Simulation summary

| Compound | Space group | Case | Method | Remark | Result | experiment |
|---|---|---|---|---|---|---|
| Ge₂Ru₃O₁₀ | P4̄2₁m | - | DFT (r2SCAN) | - | shear elastic modulus 126 GPa; Young modulus 324 GPa | - |
| AcRh | P6₃/mmc | - | DFT (PBEsol) | - | volumetric mass density 10.49 g cm⁻³; energy relative to competing phases -69 meV atom⁻¹; DOS(EF) 0.26 per eV per atom | - |
| SnOF₂ | C2/c | - | r2SCAN+rVV10 | - | volumetric mass density 5.46 g cm⁻³; energy relative to competing phases 52 meV atom⁻¹; cohesive energy 4.37 eV atom⁻¹ | SnOF2 (cubic): density 4.77 g/cm³ |
| magnesium bismuthate (Bi₂MgO₆) | P3̄1m | (0001) surface | DFT (r2SCAN) | - | E_vac − E_VBM 8.5 eV | - |
| Ba3BiO5 | P-1 | - | r2SCAN+rVV10 | - | net magnetization 0.0 μB per atom | - |
| Zr2AlN | P63/mmc | - | DFT (r2SCAN) | - | 300 K resistivity of 8-nm-wide square nanowires calculated with the r²SCAN functional 37.4 μΩ-cm | - |
| TmTcN₂ | Pnma | - | DFT (r2SCAN) | - | enthalpy of formation -1.2 eV atom⁻¹ | - |
| Pb₁₅Zr₁₆PoO₄₈ | P1 | - | DFT (r2SCAN) | - | compression modulus 93 GPa | - |
| C14 Laves phase MgZn₂ (101̄0) surface | - | slab: large | BEEF-vdW, on RPBE's structures | relaxed again to a volume 9% larger than its try's | ΔE_ads of Cl* (DFT, BEEF-vdW) -2.00 eV; OH adsorption energy (BEEF-vdW) -1.60 eV; BEEF-vdW adsorption energy of Cl relative to that of OH -0.40 eV | - |
| Mn₂(SeO₃)₃(SeO₄) | P3̄ | - | r2SCAN+U+rVV10 | - | maximum on-site magnetic moment 2.69 μB; spontaneous magnetization 0.00 T; min(E_non-FM) − EFM -5 meV per magnetic atom | - |
| Sr₅LaV₂O₇N₃ | P2₁ | - | DFT (r2SCAN) | - | volumetric mass density 5.06 g cm⁻³; energy relative to competing phases 9 meV atom⁻¹; cohesive energy 5.73 eV atom⁻¹ | - |
| BaDyAgSe₃ | Cmcm | - | DFT (r2SCAN) | - | volumetric mass density 6.58 g cm⁻³; energy relative to competing phases -21 meV atom⁻¹ | - |
| lead aluminate (PbAl₂O₄) | Ama2 | - | G0W0@r2SCAN (with r2SCAN's spin-orbit coupling added) | - | calculated lowest direct energy gap at the G0W0 level including spin–orbit interaction 5.68 eV; calculated G0W0+SOC direct–fundamental gap difference 0.09 eV | - |
| SrPd(CN)₄ | I4/m | - | r2SCAN+rVV10 | - | atomic volume 20 Å³ per atom | - |
| BaCa₃Mg₈N₈ | P3̄m1 | - | DFT (r2SCAN) | - | net magnetization 0.0 μB per atom | - |
| Pd₂Cu₈AgAu₁₃ | Cmm2 | - | DFT (r2SCAN) | - | compression modulus 154 GPa | - |
| pyrochlore calcium pyrotantalate | - | - | r2SCAN+rVV10 | - | enthalpy of formation -3.4 eV atom⁻¹ | - |
| magnesium pyrovanadate (Mg₂V₂O₇) | P2₁/c | - | DFT (r2SCAN) | - | compression modulus 80 GPa | - |
| Mn2CoSn3 | Cmmm | interstitial H | DFT (r2SCAN) | - | interstitial hydrogen binding energy 0.07 eV; volume occupied by a single inserted H atom 0.3 Å³; net spin moment change of the simulation cell after inserting one hydrogen atom -0.02 μB; net magnetic moment reduction caused by one added H atom 0.02 μB | - |
| KHgF3 | R3c | - | DFT (r2SCAN) | - | shear elastic modulus 9 GPa; Young modulus 25 GPa | - |
| Ba2CuTeO6 | I4/mmm | - | r2SCAN+U | - | calculated E_gap 1.4 eV | - |
| MoBeSi | Pnma | - | DFT (r2SCAN) | - | enthalpy of formation -0.3 eV atom⁻¹ | - |
| LiAl₇O₂N₆ | Pbam | - | DFT (r2SCAN) | - | net magnetization 0.0 μB per atom | - |
| BaBiInWO₆ | P2₁/m | - | DFT (r2SCAN) | - | calculated E_gap 2.2 eV | - |